DFT results

| Crystal | Space group | Case | Theory | Remark | Result |
|---|---|---|---|---|---|
| Ti2TaAlC2 | P63/mmc, no. 194 | (0001) plane strained biaxially by -2.4% | DFT (LDA) | - | near-Fermi-level density of states (DOS, window half-width ≈ 0.4 eV) 0.355 states/eV per atom |
| CuPt-ordered GaAlAs2 | R3m, no. 160 | at p = 2 GPa | DFT (r2SCAN) | - | lowest q = 0 optical phonon frequency ν_opt (minus sign if imaginary) 64.82 1/cm |
| Ba3CoTa2O9 | P-3m1, no. 164 | - | DFT (PBEsol) | - | near-Fermi-level density of states (DOS, window half-width ≈ 0.4 eV) 0.232 states/eV per atom; spin polarization near EF -98.92 %; maximum local spin moment 2.584 μ_B |
| cotunnite HfO2 | Pnma | -2.25% biaxial strain in the (100) plane, other dimensions held | DFT (r2SCAN) | - | mean nearest-neighbour distance 2.099 Å; shortest O nearest-neighbour distance 2.072 Å; longest O–X distance (X = first-shell neighbor) 2.268 Å |
| Fe2Co3Ni3 | P-4m2 | +0.5% biaxial strain in the (001) plane | DFT (LDA) | - | net magnetization 1.42 μ_B/atom |
| rock-salt LaAs | - | - | PBE+D3(BJ) | without LO-TO splitting | highest Γ-point phonon frequency 138 1/cm |
| hexagonal CsMgCl3 | P63/mmc, no. 194 | (0001) plane strained biaxially by -4.5% | DFT (LDA) | - | energy relative to the unstrained structure 27.64 meV/atom; mean in-plane stress σ∥ (positive = tensile) -4.513 GPa |
| CsW2N6 | Fd-3m, no. 227 | - | DFT (PBE) | - | near-Fermi-level density of states (DOS, window half-width ≈ 0.4 eV) 1.015 states/eV per atom |
| Ca2Y2CP2 | P-6m2 | - | PET-MAD-S 1.6 (machine-learned potential) | - | incompressibility 63 GPa |
| AgSe | F-43m, no. 216 | - | PET-MAD-S 1.6 (machine-learned potential) | - | Voigt–Reuss–Hill shear modulus 4.21 GPa; isotropic Young's modulus in the Voigt–Reuss–Hill (VRH) scheme 12.32 GPa; elastic modulus C11 61.05 GPa; elastic modulus C12 57.81 GPa; elastic modulus C44 7.79 GPa; polycrystalline Poisson's ratio ν (Hill average) 0.465 |
| AgTlTe | Pnma, no. 62 | - | AM05 | - | calculated Eg (direct) 0.635 eV |
| ZrTi2N3 | I4/mmm, no. 139 | (001) plane strained biaxially by +2% | DFT (PBEsol) | - | lowest q = 0 optical phonon frequency ν_opt (minus sign if imaginary) 186.7 1/cm |
| NbMoN2 | Pmm2, no. 25 | - | MACE-MPA-0 (machine-learned potential) | - | E_f -0.68 eV/atom |
| Ag2BiAsS4 | C2/m, no. 12 | - | DFT (PBEsol) | - | lattice parameter a 12.44 Å; unit-cell parameter b 3.843 Å; lattice parameter c 6.690 Å; volumetric mass density 6.628 g cm⁻³; mean nearest-neighbour distance 2.661 Å; angle between the a and c axes of the conventional cell 100.4 degrees |
| Cs2SnF6 | P-3m1 | - | WC | - | calculated Eg (direct) 5.676 eV |
| Ba2HgB2O6 | R-3m | at 2.5 GPa | PBE0@PBE | - | calculated Eg (direct) 4.085 eV |